DFT results

Task: estimate the r2SCAN meta-GGA result for cubic potassium (K) in #225.
Answer: K–K nearest-neighbor distance 4.77 angstrom

Task: estimate the r²SCAN+rVV10 result for RbAgCeCl6 in P-31c.
Answer: shortest Ce–Cl distance 2.64 angstrom, shortest Ag–Cl distance 2.72 angstrom and shortest Rb–Cl distance 3.23 angstrom

Task: estimate the r²SCAN+rVV10 result for monoclinic NaTl2PaSe4 in #10.
Answer: shortest Pa–Se distance 2.69 angstrom, shortest Na–Se distance 2.93 angstrom and shortest Tl–Se distance 3.19 angstrom

Task: estimate the r2SCAN meta-GGA result for rhombohedral ScMg2Zn9 in #166.
Answer: Zn–Zn nearest-neighbor distance 2.54 angstrom, shortest Mg–Zn distance 2.93 angstrom and shortest Sc–Zn distance 2.96 angstrom

Q: What does r²SCAN+U give for monoclinic RbNaNpCl5 in #15?
A: The shortest Na–Cl distance is 2.65 angstrom, the shortest Np–Cl distance is 2.74 angstrom and the shortest Rb–Cl distance is 3.29 angstrom.

Q: What does r2SCAN meta-GGA give for tetragonal Sr2Au3Sn4Ge in #115?
A: The shortest Au–Sn distance is 2.67 angstrom, the shortest Sn–Ge distance is 2.78 angstrom and the shortest Sr–Sn distance is 3.59 angstrom.

Task: estimate the r²SCAN+U result for triclinic CrSi4O10 in #2.
Answer: shortest Si–O distance 1.60 angstrom and shortest Cr–O distance 1.75 angstrom

Q: What does r2SCAN meta-GGA give for orthorhombic PdPtZn in #63?
A: The shortest Pd–Zn distance is 2.61 angstrom and the shortest Pt–Zn distance is 2.61 angstrom.

Task: estimate the r2SCAN meta-GGA result for CuCoGeS4 in Imma.
Answer: shortest Cu–S distance 2.26 angstrom, shortest Co–S distance 2.27 angstrom and shortest Ge–S distance 2.37 angstrom

Task: estimate the r2SCAN meta-GGA result for Pd8Sb2Te in C2/m.
Answer: shortest Pd–Sb distance 2.62 angstrom and shortest Pd–Te distance 2.67 angstrom

Q: What does r2SCAN meta-GGA give for cubic ScPd2Ga in #225?
A: The shortest Pd–Ga distance is 2.74 angstrom and the shortest Sc–Pd distance is 2.74 angstrom.

Q: What does r2SCAN meta-GGA give for orthorhombic Ba4AuN in #63?
A: The shortest Ba–N distance is 2.49 angstrom and the shortest Ba–Au distance is 3.52 angstrom.

Q: What does r2SCAN meta-GGA give for trigonal Rb2OsF6 in #164?
A: The shortest Os–F distance is 1.95 angstrom and the shortest Rb–F distance is 2.93 angstrom.

Q: What does r²SCAN+rVV10 give for monoclinic FrLiPbS2 in #12?
A: The shortest Li–S distance is 2.45 angstrom, the shortest Pb–S distance is 2.61 angstrom and the shortest Fr–S distance is 3.54 angstrom.

Task: estimate the r2SCAN meta-GGA result for tetragonal ErSF in #129.
Answer: shortest Er–F distance 2.41 angstrom and shortest Er–S distance 2.77 angstrom

Q: What does r²SCAN+rVV10 give for trigonal Li2CeBr6 in #163?
A: The shortest Li–Br distance is 2.74 angstrom and the shortest Ce–Br distance is 2.78 angstrom.

Task: estimate the r2SCAN meta-GGA result for monoclinic NaSm3Ti2Sb2O14 in #12.
Answer: shortest Ti–O distance 1.94 angstrom, shortest Sb–O distance 1.96 angstrom, shortest Sm–O distance 2.22 angstrom and shortest Na–O distance 2.25 angstrom

Task: estimate the r2SCAN meta-GGA result for orthorhombic RbNbV2O8 in #62.
Answer: shortest V–O distance 1.61 angstrom, shortest Nb–O distance 1.97 angstrom and shortest Rb–O distance 2.91 angstrom

Q: What does r2SCAN meta-GGA give for trigonal K3Tl(SO4)2 in #164?
A: The shortest S–O distance is 1.47 angstrom, the shortest K–O distance is 2.54 angstrom and the shortest Tl–O distance is 2.76 angstrom.

Task: estimate the r2SCAN meta-GGA result for Rb2NaAuF6 in I4/m.
Answer: shortest Au–F distance 1.94 angstrom, shortest Na–F distance 2.22 angstrom and shortest Rb–F distance 2.92 angstrom

Task: estimate the r²SCAN+rVV10 result for CdCl2·2H2O in C2/m.
Answer: shortest O–H distance 0.97 angstrom, shortest H–Cl distance 2.24 angstrom and shortest Cd–O distance 2.27 angstrom

Q: What does r²SCAN+U give for triclinic K2Fe(TeO4)2·2H2O in #2?
A: The shortest H–O distance is 0.98 angstrom, the shortest Te–O distance is 1.81 angstrom, the shortest Fe–O distance is 2.10 angstrom and the shortest K–O distance is 2.72 angstrom.

Task: estimate the r2SCAN meta-GGA result for hexagonal MnPtZn in #189.
Answer: shortest Pt–Zn distance 2.60 angstrom and shortest Mn–Pt distance 2.72 angstrom

Q: What does r2SCAN meta-GGA give for tetragonal La2Pd3AlSi4 in #115?
A: The shortest Pd–Si distance is 2.44 angstrom, the shortest Al–Si distance is 2.57 angstrom and the shortest La–Si distance is 3.22 angstrom.

Task: estimate the r2SCAN meta-GGA result for Li2La2Si3 in Cmcm.
Answer: Si–Si nearest-neighbor distance 2.38 angstrom, Li–Li nearest-neighbor distance 2.63 angstrom, shortest Li–Si distance 2.66 angstrom, shortest La–Si distance 3.15 angstrom and shortest Li–La distance 3.15 angstrom

Q: What does r²SCAN+rVV10 give for CsAsP2Se7 in C2?
A: The shortest P–Se distance is 2.17 angstrom, the shortest As–Se distance is 2.67 angstrom and the shortest Cs–Se distance is 3.61 angstrom.

Q: What does r2SCAN meta-GGA give for Hf2FeSb in P21/m?
A: The shortest Fe–Sb distance is 2.61 angstrom and the shortest Hf–Fe distance is 2.62 angstrom.

Task: estimate the r2SCAN meta-GGA result for triclinic Tl2GeF7 in #1.
Answer: shortest Ge–F distance 1.75 angstrom and shortest Tl–F distance 2.11 angstrom

Task: estimate the r2SCAN meta-GGA result for orthorhombic CuScSnSe3 in #63.
Answer: shortest Cu–Se distance 2.41 angstrom, shortest Sc–Se distance 2.74 angstrom and shortest Sn–Se distance 3.07 angstrom

Task: estimate the r2SCAN meta-GGA result for tetragonal YSc2Al2 in #127.
Answer: Al–Al nearest-neighbor distance 2.70 angstrom, shortest Sc–Al distance 2.92 angstrom and shortest Y–Al distance 3.22 angstrom

Q: What does r2SCAN meta-GGA give for tetragonal CsAc2PtO5 in #127?
A: The shortest Pt–O distance is 1.97 angstrom, the shortest Ac–O distance is 2.48 angstrom and the shortest Cs–O distance is 2.98 angstrom.

Task: estimate the r²SCAN+rVV10 result for Pb6PoS5 in C2/m.
Answer: shortest Pb–S distance 2.86 angstrom and shortest Pb–Po distance 3.19 angstrom